First-principles data

compound; functional; remark; result
substitutional Ni on the Mo site next to S vacancy in freestanding 2H-MoS₂ monolayer; rev-vdW-DF2; "a lower bound, as the guest's own compounds aren't counted; not checked against measurements"; "energy of formation when neutral, molybdenum-rich, taking nickel from its fcc crystal 4.15 eV; energy of formation when neutral, sulfur-rich, taking nickel from its fcc crystal 2.81 eV"
(C_Se)_2 complex on adjacent sites across the thickness of a free-standing 2H-WSe₂ single layer; HSE; not checked against measurements; formation energy when neutral (from graphite and solid Se) 6.38 eV
an adatom of H on free-standing monolayer ZrNCl (β); r²SCAN+rVV10; "depends on the cell's size; a carrier spreads over the cell; the same atoms are lower as another defect; not checked against measurements"; neutral-state formation energy with gaseous H₂ as the reference phase 2.24 eV
Ta adatom on a freestanding 2H-WS₂ monolayer; r²SCAN+rVV10; "the same atoms are lower as another defect; not checked against measurements"; formation energy of the neutral defect relative to bulk bcc Ta 5.72 eV
Ga-substitutional As in freestanding ML GaSe; r²SCAN+rVV10; "a lower bound, as the guest's own compounds aren't counted; not checked against measurements"; "formation enthalpy of the neutral defect in the Ga-rich limit, with the As chemical potential set by solid As 2.46 eV; formation enthalpy of the neutral defect in the Se-rich limit, with the As chemical potential set by solid As 1.20 eV"